First-principles data

We ran PBEsol on HfGeSi2O8 (P3m1) (at 4.5 GPa) and found that its average electron effective mass is 0.63 m_0. We ran GLLB-SC on rock-salt SrSe and found that its average electron effective mass is 0.41 m_0. When the indium fluoride InF3 (R-3c) is calculated with AM05, the average electron effective mass is 0.49 m_0. When the yttrium magnesium zirconium oxide Y2MgZrO6 (P21/c) is calculated with PBEsol (remark: doubtful), the average electron effective mass is 1.23 m_0. When tetragonal perovskite PbTiO3 (-2% biaxial strain in the (110) plane) is calculated with optB88-vdW (remark: doubtful), the average electron effective mass is 0.77 m_0. When CsSbNb2O7 (P4/mmm) is calculated with PBEsol, the average electron effective mass is 0.53 m_0. We ran PBE on SiGe (I-4m2) (-2.4% biaxial strain in the (001) plane) and found that its average electron effective mass is 0.27 m_0. We ran r2SCAN on In3GaAl2N6 (Cm) and found that its average electron effective mass is 0.15 m_0. We ran LDA on SrPbTiSnO6 (Pmm2) (remark: doubtful) and found that its average electron effective mass is 1.57 m_0. When the cesium tantalum niobium oxide Cs3TaNb2O9 (Cm) (on the lattice of Rb3TaNb2O9) is calculated with LDA, the average electron effective mass is 0.53 m_0. When the cesium gallium fluoride CsGaF4 (I-4m2) is calculated with r2SCAN, the average electron effective mass is 0.60 m_0. When Cs2TeSe2 (Cmc21) is calculated with GLLB-SC, the average electron effective mass is 0.51 m_0. We ran PBE on Rb4Si2GeCS2 (Cm) (+1.6% uniaxial strain along [100]) and found that its average electron effective mass is 0.26 m_0. We ran r2SCAN on the lead hafnium tin oxide Pb3Hf2SnO9 (Pm) (on the lattice of Pb3Ti2SnO9) (remark: doubtful) and found that its average electron effective mass is 0.33 m_0. We ran LDA on monoclinic ZrO2 (P21/c) (-0.75% biaxial strain in the (010) plane) (remark: doubtful) and found that its average electron effective mass is 1.24 m_0. When the potassium telluride K2Te (Fm-3m) is calculated with LDA (VWN), the average electron effective mass is 0.28 m_0. When a two-dimensional (2D) nanosheet of indium sulfide InS (+0.75% uniaxial strain in its plane, at right angles to a shortest lattice vector) is calculated with PBE, the average electron effective mass is 0.24 m_0. When AuAsF4 (Cmmm) is calculated with PBE, the average electron effective mass is 0.71 m_0. We ran PBEsol on Sn2SeO3 (R-3m) and found that its average electron effective mass is 0.26 m_0. When GeSiO4 (Cmmm) (+0.8% uniaxial strain along [100]) is calculated with revPBE+D3(BJ), the average electron effective mass is 0.35 m_0. We ran LDA on InAl2Sb3 (P3m1) (at 4.5 GPa) and found that its average electron effective mass is 0.32 m_0. When Si3GeN4SeO (P1) (+1.5% biaxial strain in the (100) plane) is calculated with PBE+D3(BJ), the average electron effective mass is 0.46 m_0. When Ge2Sb2S5 (P-3m1) is calculated with r²SCAN+rVV10, the average electron effective mass is 0.23 m_0. When the strontium lead titanium oxide SrPbTi2O6 (Pmm2) is calculated with WC (remark: doubtful), the average electron effective mass is 0.67 m_0.